{"formula": "Bi4Ti3O12", "sg": "Aea2, #41", "xc": "DFT-r2SCAN", "energy of formation [eV per atom]": -2.28}
{"formula": "Y2RhIrAl4", "sg": "Amm2, #38", "xc": "DFT-r2SCAN", "energy of formation [eV per atom]": -0.90}
{"formula": "Hf2CuAg", "sg": "P4mm, #99", "xc": "DFT-r2SCAN", "energy of formation [eV per atom]": -0.11}
{"formula": "LaRhAl11", "sg": "C2/m", "xc": "DFT-r2SCAN", "energy of formation [eV per atom]": -0.34}
{"formula": "CaCu10Ag", "sg": "Pmmm, #47", "xc": "DFT-r2SCAN", "energy of formation [eV per atom]": 0.01}
{"formula": "Ti5Os4Be", "sg": "P4/mmm, #123", "xc": "DFT-r2SCAN", "energy of formation [eV per atom]": -0.69}
{"formula": "LaNi4Ga", "sg": "Cmmm, #65", "xc": "DFT-r2SCAN", "energy of formation [eV per atom]": -0.41}
{"formula": "Li2Tl2NiF6", "sg": "R-3m, #166", "xc": "r2SCAN+U", "energy of formation [eV per atom]": -2.42}
{"formula": "Nb2V4Si3C3", "sg": "C2/c", "xc": "DFT-r2SCAN", "energy of formation [eV per atom]": -0.59}
{"formula": "Ba4SrAu", "sg": "P21/m, #11", "xc": "DFT-r2SCAN", "energy of formation [eV per atom]": -0.26}
{"formula": "La2PdAg3Sn4", "sg": "P-4m2", "xc": "DFT-r2SCAN", "energy of formation [eV per atom]": -0.53}